formula	symmetry	system	method	remark	result
Mg$_{3}$RhPt$_{2}$In$_{3}$	P31m	neutral indium antisite on the platinum site, 54-atom supercell, referenced to the pure elements	PET-OMAD-S (machine-learned potential)	-	formation energy 1.23 eV
(110)-oriented Ni$_{2}$AgAl$_{3}$ surface	P4/mmm	6.1 Å thick film	LDA	-	density of states within about 0.2 eV of the Fermi level 0.368 states/eV per atom
HfSnO$_{4}$	Pmmm	substitutional chlorine impurity at the oxygen site (next to 1 Hf and 2 Sn), 12.5% Cl substitution	r²SCAN	-	lattice constant a 3.252 Å; lattice constant b 6.812 Å; lattice constant c 8.117 Å; mean distance from the doped site to its 3 nearest neighbours 2.679 Å; change in volume per atom 21.34 %
ZnCrPO$_{5}$	P-1	substitutional copper impurity at the zinc site, 1/4 substitution	HSE06	-	lattice constant a 5.308 Å; lattice constant b 5.364 Å; lattice constant c 7.131 Å; mean distance from the doped site to its 3 nearest neighbours 1.997 Å; change in volume per atom -0.741 %
ZrGe$_{2}$N$_{4}$	R3m	substitutional indium impurity at the germanium site (3-fold site), 1/8 substitution	LDA	doubtful	net spin moment of the cell 0.415 μB; largest spin moment on one atom 0.017 μB
Ag2Cu5Al5	P3m1	neutral Cu-on-Al antisite (site 5 of 5), 48-atom cell	r²SCAN+rVV10+SOC	-	density of states within about 0.4 eV of the Fermi level 0.301 states/eV per atom
La6C2BiSb	Fm-3m	-	r²SCAN+SOC	-	formation energy -0.69 eV per atom
(0001)-oriented Fe$_{2}$Ni$_{7}$ surface	P-31m	12.0 Å thick film	HSE06	-	theoretical band gap 0.00 eV
ZrNb$_{2}$Te$_{6}$	C2/m	-	rVV10	-	lowest optical phonon at the zone centre (negative if imaginary) 49.55 cm⁻¹
SSeTeY<sub>2</sub>	Imm2	-	r²SCAN	-	shear modulus (Hill average) 24.31 GPa; Young's modulus (Hill average) 62.00 GPa; energy of mixing from Y2Se2Te and Y2S2Te in the Immm structure 11.67 meV/atom; Poisson's ratio (Hill average) 0.275; longitudinal speed of sound in a polycrystal 4.210 km/s; transverse speed of sound in a polycrystal 2.344 km/s
Co5Pd	P4/mmm	-	r²SCAN	-	density of states within about 0.4 eV of the Fermi level 0.805 states/eV per atom; spin polarisation near the Fermi level -65.84 %; largest spin moment on one atom 1.986 μB
Au$_{5}$AgZn$_{4}$	P4/mmm	-	r²SCAN+SOC	-	density of states within about 0.2 eV of the Fermi level 0.245 states/eV per atom
Ti$_{2}$IrGe$_{2}$	P4/mnc	neutral hydrogen at an interstitial site, 40-atom supercell, referenced to the pure elements	LDA	doubtful: it includes the strain energy of another functional's geometry	formation energy -0.48 eV
WC-type NbN	P-6m2	-	SOGGA	-	density of states within about 0.4 eV of the Fermi level 0.158 states/eV per atom
WRh$_{3}$	Pmmn	-	HISS	-	theoretical band gap 0.00 eV
(100)-oriented BaFeP surface	P4/nmm	9.5 Å thick film	HSE06	doubtful: it includes the strain energy of another functional's geometry	surface energy 1.05 J/m²
(110)-oriented Ni$_{3}$Bi$_{2}$Te$_{2}$ surface	C2/m	11.3 Å thick film	HSE06	-	work function 4.50 eV
(100)-oriented ZrMnPt$_{2}$ surface	I-4m2	7.8 Å thick film	PBEsol	-	surface energy 2.42 J/m²
HfZrTi$_{2}$Te$_{6}$	Pm	-	r²SCAN	-	volume 27.1 Å³ per atom
HfAuIn	Cmcm	-	PBEsol	-	formation energy -0.35 eV per atom
Ta$_{2}$W$_{2}$Ru	I4/mmm	neutral vacant tungsten site, 25-atom simulation cell	r²SCAN	-	mean outward shift of the defect site's first shell of neighbours -0.045 Å; largest shift of a host atom 0.064 Å
In$_{2}$Si$_{2}$O$_{7}$	Fd-3m	-	DD-RSH-CAM	-	theoretical band gap 4.97 eV
CrGe2	Pnma	(001) surface, 8.2 Å film	LDA	-	net magnetic moment 0.46 μB per atom
Nb4Ru	C2/m	(110) surface, 12.7 Å film	WC	doubtful: it includes the strain energy of another functional's geometry	surface energy 2.90 J/m²
MoSTe	P3m1	substitutional selenium impurity at the sulfur site (site 1 of 3), 1/12 substitution	r²SCAN+D3(BJ)-ATM+SOC	-	substitution energy 0.30 eV
Zr6B3N2	C2/m	-	revTPSS	doubtful: it includes the strain energy of another functional's geometry	formation energy -1.02 eV per atom
(100)-oriented CaZn$_{2}$GaSi surface	I-4m2	8.0 Å thick film	r²SCAN+SOC	-	work function 4.02 eV
AgBO$_{2}$	C2/c	-	N12	-	mean electron effective mass 0.72 electron masses
Sc$_{2}$Ga$_{3}$AlN$_{6}$	Cmmm	-	PET-OMat-S (machine-learned potential)	-	bulk modulus 198 GPa
(100)-oriented UCoP$_{2}$ surface	P4/nmm	7.3 Å thick film	PBEsol	-	density of states within about 0.2 eV of the Fermi level 1.625 states/eV per atom; spin polarisation near the Fermi level 46.92 %; largest spin moment on one atom 1.260 μB
MgZn2P2	P-3m1	(11-20) surface, 7.8 Å film	HISS	-	theoretical band gap 1.94 eV
Cu2Ni3Sn2	Cm	(010) surface, 9.7 Å film	HSE06	-	work function 4.43 eV